DFT results

CsNi2As6O18 (space group Cm) by PBE+U → formation energy -1.59 eV atom⁻¹
Ca2Sc2O5 (space group Ima2) by SevenNet-0 (machine-learned potential) → formation energy -3.26 eV atom⁻¹